{"formula": "ordered Sn0.5Ge0.5SSe", "sg": "Pm, no. 6", "case": "two-dimensional structure, layer number N = 1", "xc": "r2SCAN+rVV10", "remark": "doubtful: it includes the strain energy of another functional's geometry", "enthalpy of formation [eV per atom]": -0.29}
{"formula": "LaLuAl2O6", "sg": "Imm2, no. 44", "xc": "MACE-MPA-0 (machine-learned potential)", "maximum phonon frequency at Γ (simulation cell) [cm^-1]": 730.1}
{"formula": "rock salt silver monochloride", "sg": "Fm-3m, no. 225", "case": "(110) facet, thickness t = 11.9 Å", "lab value": "bulk AgCl (Fm-3m): smallest direct gap 5.15 eV (single crystal, direct transition at zone centre)", "xc": "PBE", "calculated minimum direct band gap [eV]": 1.084}
{"formula": "Ni4As3Bi", "sg": "Imm2, no. 44", "xc": "PBEsol", "average volume per atom [Å^3/atom]": 15.0}
{"formula": "NiSi", "sg": "Pmmn", "case": "(010) surface, 4.9 Å film", "xc": "PBE", "avg. NN distance rNN [angstrom]": 2.319, "slab thickness d between the centres of the outermost atoms [angstrom]": 3.196, "minimum interatomic distance [angstrom]": 2.298}
{"formula": "ordered GeSe0.5Te0.5", "sg": "P21/m, no. 11", "xc": "r2SCAN+rVV10", "calculated band gap [eV]": 0.25}
{"formula": "LiAlO2", "sg": "P41212", "case": "neutral Al vacancy, 32-atom cell", "xc": "PBEsol", "average outward displacement of the defect's nearest neighbors [angstrom]": 0.173, "maximum atomic displacement in the host lattice [angstrom]": 0.313}
{"formula": "dialuminum trisulfide", "sg": "R-3c, no. 167", "case": "F_{i}^×, 30 atoms/cell", "lab value": "undoped Al2S3 (P61): band gap 4.1 eV", "xc": "PBE+D3(BJ)", "calculated widest DOS gap near the Fermi level EF [eV]": 2.072, "calculated E_LUMO − E_HOMO [eV]": 0.000}
{"formula": "RbNaClI", "sg": "P4mm", "case": "(110) surface, 9.7 Å film", "xc": "SCAN", "CBM depth below vacuum [eV]": 1.51}
{"formula": "ordered Mg0.6Zn0.4O", "sg": "C2/m, no. 12", "case": "(100) facet, thickness t = 4.3 Å", "xc": "rigid-ion Morse (force field)", "specific surface energy [J m⁻²]": 2.91}
{"formula": "zinc gallium sulfide", "case": "(101) slab, with a thickness of about 9 Å, orientation given in the ordered crystal's own axes", "xc": "PBE", "calculated band gap [eV]": 2.11}
{"formula": "CaSeO4", "sg": "I41/a", "case": "(001) surface, 11.6 Å film", "xc": "HSE06@PBE", "CBM depth below vacuum [eV]": 3.46}
{"formula": "NiCu2Al3", "sg": "P2/m, no. 10", "case": "Co_{Ni}, 1 in every 4 substituted", "xc": "LDA", "N(E) within ~0.4 eV of EF [states/eV per atom]": 0.240}
{"formula": "Cu2SnBi", "sg": "P-6m2, no. 187", "case": "(11-20) facet, thickness t = 6.4 Å", "xc": "PBE+D3", "WF [eV]": 4.36}
{"formula": "bismuth disulfide", "sg": "C2/m, no. 12", "xc": "PBE+D3(BJ)", "remark": "doubtful: it includes the strain energy of another functional's geometry", "enthalpy of formation [eV per atom]": -0.43}
{"formula": "LiAgF4", "sg": "P21/c, no. 14", "case": "(001) facet, thickness t = 4.0 Å", "xc": "r²SCAN", "specific surface energy [J m⁻²]": 0.28}